Sn on B's site beside Cl on N's site in free-standing monolayer h-BN
functional: r2SCAN+rVV10
remark: depends on the cell's size; a lower bound, as the guest's own compounds aren't counted; not checked against measurements
formation energy when neutral (B-rich, with Sn from α-Sn and Cl from Cl2 gas): 4.02 eV
formation energy when neutral (N-rich, with Sn from α-Sn and Cl from Cl2 gas): 4.02 eV

C on Se's site in free-standing monolayer 2H-WSe2
functional: r2SCAN+rVV10
remark: a lower bound, as the guest's own compounds aren't counted; not checked against measurements
neutral formation energy, W-rich, with C from graphite: 2.29 eV
neutral formation energy, Se-rich, with C from graphite: 3.11 eV

boron atom replacing tellurium in a free-standing 2H-MoTe₂ monolayer
functional: rev-vdW-DF2
remark: not checked against measurements
formation energy when neutral (from α-B and solid Te): 2.42 eV

Ge_In defect in a free-standing InSe monolayer
functional: HSE06
remark: not checked against measurements
formation energy when neutral (from diamond-structure Ge and solid In): 1.79 eV

interstitial W inside the layer in free-standing monolayer WS2 (2H) under 4% biaxial tension
functional: HSE06
remark: not checked against measurements
E_form (neutral, bcc W reference): 4.40 eV
E_form of the neutral defect, W-rich: 4.40 eV
E_form of the neutral defect, S-rich: 6.98 eV

vanadium on Mo's site in free-standing monolayer MoS2 (2H) under 2% biaxial compression
functional: HSE06
remark: a hybrid suits the metal reservoir poorly; not checked against measurements
neutral-defect formation energy versus bcc V and bcc Mo: 0.29 eV

H_S in free-standing monolayer 1T-PtS₂
functional: HSE06
remark: a hybrid suits the metal reservoir poorly; a lower bound, as the guest's own compounds aren't counted; not checked against measurements
E_form of the neutral defect, Pt-rich, H reference: H₂ gas: 1.26 eV
E_form of the neutral defect, S-rich, H reference: H₂ gas: 1.98 eV

Cl_Se defect in a free-standing GaSe monolayer
functional: rev-vdW-DF2
remark: a lower bound, as the guest's own compounds aren't counted; not checked against measurements
E_form of the neutral defect, Ga-rich, Cl reference: Cl₂ gas: -0.37 eV
E_form of the neutral defect, Se-rich, Cl reference: Cl₂ gas: 0.68 eV

selenium vacancy in free-standing single-layer 2H-MoSe₂
functional: rev-vdW-DF2
remark: not checked against measurements
energy of formation when neutral, from solid selenium: 2.66 eV
E_form of the neutral defect, Mo-rich: 1.74 eV
E_form of the neutral defect, Se-rich: 2.66 eV

free-standing single layer of 1T-HfS₂ with one adsorbed antimony atom
functional: r2SCAN+rVV10
remark: not checked against measurements
energy of formation when neutral, from solid antimony: 2.27 eV

free-standing monolayer phosphorene with an K adatom
functional: r2SCAN+rVV10
remark: depends on the cell's size; a carrier spreads over the cell; not checked against measurements
E_form (neutral, bcc K reference): -1.10 eV

Cu_Pt in free-standing monolayer 1T-PtSe₂
functional: rev-vdW-DF2
remark: a lower bound, as the guest's own compounds aren't counted; not checked against measurements
E_f (q = 0, Pt-rich, μ_Cu = μ(fcc Cu)): 1.77 eV
E_f (q = 0, Se-rich, μ_Cu = μ(fcc Cu)): 0.90 eV

Mg_Ga defect in a free-standing GaS monolayer
functional: rev-vdW-DF2
remark: not checked against measurements
formation energy when neutral (from hcp Mg and solid Ga): 0.09 eV

S_Se in free-standing puckered monolayer SnSe
functional: rev-vdW-DF2
remark: a lower bound, as the guest's own compounds aren't counted; not checked against measurements
formation energy of the neutral defect (Sn-rich, S from α-S): -0.81 eV
formation energy of the neutral defect (Se-rich, S from α-S): -0.13 eV

N_S in free-standing puckered monolayer GeS
functional: r2SCAN+rVV10
remark: not checked against measurements
neutral formation energy with elemental references N₂ gas and α-sulfur: 1.89 eV